Simulation summary

- trigonal La<sub>3</sub>Mg<sub>2</sub>Ga (No. 164), at the lattice parameters of La<sub>3</sub>In<sub>2</sub>Ga: DFT-HSE06 density of states within about 0.2 eV of the Fermi level 0.824 states/eV per atom
- Rh6SnSb (Fm-3m): TPSS density of states within about 0.2 eV of the Fermi level 0.888 states/eV per atom
- SiSTe (R-3m), +1.5% biaxial strain in the (0001) plane: rev-vdW-DF2 density of states within about 0.2 eV of the Fermi level 0.367 states/eV per atom, energy relative to the unstrained cell 4.661 meV/atom, mean in-plane stress, positive in tension 2.089 GPa
- cubic VCu<sub>3</sub> (No. 225): DFT-PBEsol density of states within about 0.2 eV of the Fermi level 0.547 states/eV per atom, mean Fermi velocity 2.786 10⁵ m/s
- B2PSb (C2/m): DFT-HSE06 density of states within about 0.2 eV of the Fermi level 0.338 states/eV per atom, mean Fermi velocity 11.20 10⁵ m/s
- hexagonal SrZn<sub>2</sub>Ga<sub>3</sub> (No. 191): WC density of states within about 0.2 eV of the Fermi level 0.345 states/eV per atom
- Nb8Ag (I4/mmm), -0.5% biaxial strain in the (001) plane: r²SCAN+SOC density of states within about 0.2 eV of the Fermi level 0.927 states/eV per atom
- CrB-type vanadium monoboride (No. 63): DFT-r2SCAN density of states within about 0.2 eV of the Fermi level 0.281 states/eV per atom, mean Fermi velocity 4.147 10⁵ m/s, Drude plasma energy (mean over directions) 4.100 eV, resistivity times mean free path, ρλ (mean over directions) 13.63 10⁻¹⁶ Ω m²
- rhombohedral PtNi<sub>2</sub>Si<sub>4</sub> (No. 166), external pressure of 9 GPa: LDA (VWN) density of states within about 0.2 eV of the Fermi level 0.258 states/eV per atom
- monoclinic CaAu<sub>2</sub>Sn<sub>2</sub> (No. 11), at the lattice parameters of BaAu<sub>2</sub>Sn<sub>2</sub>: DFT-PBEsol density of states within about 0.2 eV of the Fermi level 0.466 states/eV per atom
- MgSn4Se5 (R-3m), +0.5% biaxial strain in the (0001) plane: DFT-HSE06 density of states within about 0.2 eV of the Fermi level 0.011 states/eV per atom, energy relative to the unstrained cell 0.327 meV/atom, mean in-plane stress, positive in tension 0.415 GPa
- trigonal InSnSb (No. 156), uniaxial [0001] strain of -0.75%: OFR2 density of states within about 0.2 eV of the Fermi level 0.396 states/eV per atom, energy relative to the unstrained cell -0.273 meV/atom, uniaxial stress, positive in tension -0.327 GPa
- SrNi2In3 (P6/mmm): HISS density of states within about 0.2 eV of the Fermi level 0.454 states/eV per atom
- CuSnPTe (R3m), on the lattice of CuSnAsTe: LAK density of states within about 0.2 eV of the Fermi level 0.220 states/eV per atom, mean Fermi velocity 3.664 10⁵ m/s
- tetragonal TaPt (No. 129), ε<sub>biax</sub> = -3% in the (100) plane: PBEsol+SOC density of states within about 0.2 eV of the Fermi level 0.517 states/eV per atom, mean Fermi velocity 5.075 10⁵ m/s
- orthorhombic NiAu<sub>2</sub>CuSn<sub>2</sub> (No. 71), uniaxial [001] strain of +1.5%: WC density of states within about 0.2 eV of the Fermi level 0.432 states/eV per atom
- Hf3Al2B4 (R32), +0.8% uniaxial strain along [1-100]: DFT-HSE06 density of states within about 0.2 eV of the Fermi level 0.112 states/eV per atom, energy relative to the unstrained cell 0.747 meV/atom, uniaxial stress, positive in tension 2.471 GPa
- Sr2AgMg (Amm2): MN15-L density of states within about 0.2 eV of the Fermi level 0.838 states/eV per atom, mean Fermi velocity 3.729 10⁵ m/s
- cubic VPt<sub>2</sub>Al (No. 225), at the lattice parameters of VNi<sub>2</sub>Al: rSCAN density of states within about 0.2 eV of the Fermi level 0.685 states/eV per atom, mean Fermi velocity 4.044 10⁵ m/s, spin polarisation near the Fermi level 32.85 %, largest spin moment on one atom 1.806 μB
- cubic Co<sub>2</sub>GaGe (No. 225), ε<sub>biax</sub> = +1.5% in the (001) plane: DFT-PBEsol density of states within about 0.2 eV of the Fermi level 0.424 states/eV per atom, mean Fermi velocity 4.385 10⁵ m/s, spin polarisation near the Fermi level 26.50 %, largest spin moment on one atom 0.645 μB, energy relative to the unstrained cell 4.077 meV/atom, mean in-plane stress, positive in tension 3.680 GPa
- FeNiP (P4/nmm): rev-vdW-DF2 density of states within about 0.2 eV of the Fermi level 1.029 states/eV per atom, spin polarisation near the Fermi level -67.62 %, largest spin moment on one atom 0.958 μB
- cubic AuGaSn (No. 216): vdW-DF3-opt1 density of states within about 0.2 eV of the Fermi level 0.359 states/eV per atom, mean Fermi velocity 10.51 10⁵ m/s
- trigonal Sc<sub>2</sub>MnIr<sub>2</sub>Sn (No. 164): DFT-PBEsol density of states within about 0.2 eV of the Fermi level 0.668 states/eV per atom, spin polarisation near the Fermi level -19.90 %, shear modulus (Hill average) 43.83 GPa, Young's modulus (Hill average) 118.9 GPa, elastic constant C11 228.2 GPa, elastic constant C12 104.5 GPa
- monoclinic BaCaN<sub>4</sub> (No. 5), ε<sub>biax</sub> = -3% in the (001) plane: r²SCAN+D3(BJ) density of states within about 0.2 eV of the Fermi level 0.455 states/eV per atom
- FeRh3Al2 (P4/mmm), +3% uniaxial strain along [100]: HISS density of states within about 0.2 eV of the Fermi level 0.177 states/eV per atom, spin polarisation near the Fermi level -27.97 %, largest spin moment on one atom 3.600 μB, energy relative to the unstrained cell 3.619 meV/atom, uniaxial stress, positive in tension 8.961 GPa
- CaZnGa2Al (I-4m2), +3% biaxial strain in the (001) plane: DFT-PBEsol density of states within about 0.2 eV of the Fermi level 0.253 states/eV per atom, mean in-plane stress, positive in tension 3.513 GPa
- tetragonal MgLa<sub>2</sub>Y (No. 123): OFR2 density of states within about 0.2 eV of the Fermi level 1.270 states/eV per atom, mean Fermi velocity 2.788 10⁵ m/s
- rhombohedral PtTe (No. 166), uniaxial [1-100] strain of -1.2%: vdW-DF3-opt1 density of states within about 0.2 eV of the Fermi level 0.471 states/eV per atom, mean Fermi velocity 7.878 10⁵ m/s
- tetragonal Hf<sub>2</sub>CrIn (No. 123), uniaxially strained by +2.4% along [100], zero transverse strain: HSE03+SOC density of states within about 0.2 eV of the Fermi level 0.411 states/eV per atom, mean Fermi velocity 4.009 10⁵ m/s, energy relative to the unstrained cell 7.295 meV/atom, uniaxial stress, positive in tension 4.904 GPa
- trigonal ZrTiVS<sub>6</sub> (No. 156), at the lattice parameters of ZrTiSnS<sub>6</sub>: rVV10 density of states within about 0.2 eV of the Fermi level 0.387 states/eV per atom, spin polarisation near the Fermi level 82.54 %, largest spin moment on one atom 1.209 μB
- cubic ScCu<sub>4</sub>Au (No. 216), at the lattice parameters of ScNi<sub>4</sub>Au: PBEsol+SOC density of states within about 0.2 eV of the Fermi level 0.515 states/eV per atom
- tetragonal Sc<sub>4</sub>Zr<sub>2</sub>Al<sub>2</sub>ON (No. 139), at the lattice parameters of Sc<sub>4</sub>Zr<sub>2</sub>In<sub>2</sub>ON: PBEsol+SOC density of states within about 0.2 eV of the Fermi level 0.672 states/eV per atom